Computed values

We ran BEEF-vdW on BiAgTe in C2/c, #15 and found that its computed minimum direct energy gap is 0.397 eV. When C28H14Cl2N4 in P-1, #2 (+2.25% biaxial strain in the (001) plane, other dimensions held) is calculated with HSE06+D3(BJ) (remark: doubtful: the k-mesh, or the interpolation on it, may be too coarse), the computed minimum direct energy gap is 0.258 eV. We ran r2SCAN+D3(BJ) on Cl in Cmce, #64 (+1.5% uniaxial strain along [100]) and found that its computed minimum direct energy gap is 2.646 eV. We ran r2SCAN0 on Mg4Ca4Si3Ge in I4mm, #107 (+1% biaxial strain in the (001) plane) and found that its computed minimum direct energy gap is 1.238 eV.